the (101̄0) Hf₂TiN surface [#194] was studied in the study of adsorption in HSE06+D4 (starting from r2SCAN's structures), where its energy change on oxygen adsorption using the HSE06 hybrid functional with Grimme's D4 dispersion equals -3.723 eV.

La₂GaN₃ [#15] was studied in an optimally tuned hybrid (PBE-based), where its tuned short-range exact-exchange admixture equals 14.7 % and its ⟨r²⟩ − ⟨r⟩² of the Wannier function used for tuning equals 2.72 Å².

the (301) Sm₂BeGa₂O₇ surface [#113] was studied in r2SCAN, where its surface energy γ equals 1.36 J/m2.

Within r2SCAN+rVV10, LiSb₃O₄I₂ [#38] is found to have a theoretical density of 6.03 g/cm3, an E_hull (compound itself excluded from the hull) of 31 meV/atom and a cohesive energy (E_coh) of 3.72 eV/atom.

The (010) surface of Cu2ZnSiTe3S [Cm] was studied in RPBE, where its hydrogen adsorption energy calculated with the RPBE functional equals 0.52 eV.

Within r2SCAN, YCu₃AgBe [#160] is found to have an incompressibility of 118 GPa.

Within r2SCAN+rVV10, BaMg2Bi2 [P-3m1] is found to have an elastic shear modulus of 25 GPa and a Young's modulus of 61 GPa.

Within r2SCAN, BaHoAgTe₃ [#63] is found to have an elastic shear modulus of 19 GPa and a Young's modulus of 49 GPa.

Within r2SCAN, the (100) RhSnS surface [#14] is found to have a surface energy γ of 1.00 J/m2.

SrPdIn2 [Cmcm] was studied in r2SCAN+rVV10, where its formation energy per atom equals -0.70 eV/atom.

Within r2SCAN, Mg₅Rh₆Ge [#71] is found to have an elastic shear modulus of 77 GPa and a Young's modulus of 194 GPa.

Within HSE06, β-cadmium uranate is found to have a calculated direct gap E_g^dir of 3.90 eV and a calculated band gap with SOC of 3.49 eV.

Within r2SCAN+rVV10, K₆CdO₄ [#186] is found to have an atomic volume of 19.1 Å^3/atom.

AgGaSnSe₄ [#82] was studied in r2SCAN+rVV10, where its elastic shear modulus equals 16 GPa and its Young's modulus equals 41 GPa.

the (001) Li₈NbO₆ surface [#2] was studied in r2SCAN, where its surface energy γ equals 0.47 J/m2.

Within GW (G₀W₀@r2SCAN), Ba₃ScBi₃ [#64] (start: r²SCAN) is found to have a calculated bandgap energy of 1.57 eV.

The (001) surface of Ta2NbSe2S4 [Cm] was studied in vdW-DF3-opt2, where its surface energy γ equals 0.20 J/m2.

the (112̄2) Ti₆ON surface [#163] was studied in r2SCAN (remark: on (11−22), next to Ti), where its r2SCAN activation energy for dissociation of adsorbed H₂ equals 0.07 eV, its DFT-r2SCAN energy of side-by-side H₂ dissociation products equals -2.80 eV and its H₂ dissociation TS energy (r2SCAN) equals -0.28 eV.

Within r2SCAN, MgPd₁₄Pt [#123] is found to have a magnetic moment per atom of 0.30 μB per atom.

Within r2SCAN, MnPt₂ [#141] is found to have a theoretical density of 16.51 g/cm3, an E_hull (compound itself excluded from the hull) of 1 meV/atom, a cohesive energy (E_coh) of 5.46 eV/atom and a D(E_F) of 0.35 per eV per atom.

Within HSE06 with spin-orbit coupling where it matters, at 300 K, Ba₂ZnN₂ [#139] is found to have a m*_DOS,e (HSE06) of 1.22 m_0.

NaYSe₂ [#59] was studied in r2SCAN, where its formation energy per atom equals -1.96 eV/atom.

Within HSE06 with spin-orbit coupling where it matters, at 300 K, zinc iodate (Zn(IO₃)₂) [#4] is found to have a m*_DOS,e (HSE06) of 3.75 m_0.

As measured, GaAs0.5Sb0.5 (alloy, F-43m) has a band gap of 0.81 eV. CuAu-ordered Ga₂SbAs was studied in HSE06+D3, where its calculated direct gap E_g^dir equals 0.77 eV, its calculated band gap with SOC equals 0.57 eV, its theoretical density equals 5.63 g/cm3 and its E_hull (compound itself excluded from the hull) equals 36 meV/atom.